formula; case; functional; remark; result
cyclo[C(CO)CCHCHCH]* fragmentation to cyclo[CCCHCHCH]* + CO* on the (111) surface of platinum; -; harmonic transition-state theory on r²SCAN+rVV10//rev-vdW-DF2; the same calculation in rev-vdW-DF2 missed its lab check on barriers; "log10 of the forward rate constant in s⁻¹ (200 °C) 3.6; log10 of the forward rate constant in s⁻¹ (300 °C) 5.4; log10 of the forward rate constant in s⁻¹ (400 °C) 6.7; log10 of the backward rate constant in s⁻¹ (300 °C, per site at unit coverages) 4.6"
amorphous ternary oxide containing indium and zinc in a mole ratio of 1 to 5; "O atom (bonded to 4 Zn; 2.59 Å from the defect) at an O vacancy holding one H (charge +1; as H on metal; the missing O was bonded to 4 Zn; nearest metals Zn at 1.9 Å, Zn at 2.0 Å, Zn at 2.2 Å, Zn at 2.3 Å and Zn at 2.7 Å)"; r²SCAN; "such values missed their lab check; a learned potential made the glass"; "quadrupole coupling C_Q of ¹⁷O -2.93 MHz; field-gradient asymmetry η 0.75"
amorphous InGaZnO4 quenched at 270 K/ps; "Ga atom (neighbours O at 1.87, 1.87 and 1.91 Å; H at 1.51 Å; nearest metal In at 2.96 Å; 1.51 Å from the defect) at an O vacancy with one H 4.0 Å away (charge -1; as H on metal; the missing O was bonded to 2 In and 1 Ga; the metals nearest to the vacant site are Zn at 1.7 Å, In at 2.0 Å, In at 2.5 Å, Zn at 3.0 Å and Ga at 3.5 Å)"; r²SCAN; "such values missed their lab check; a learned potential made the glass; it may ionize in a larger cell; metals trap two of the electrons, and in HSE06 such forms are almost never as stable as charge +1"; "quadrupole coupling C_Q of ⁷¹Ga -39.0 MHz; field-gradient asymmetry η 0.33"
the gas-phase dissociation Ta(SiH3)Cl4 → TaCl4 + SiH3; -; CCSD(T)//ωB97X-D3(BJ); not checked against measurements; bond dissociation energy at 0 K 1.92 eV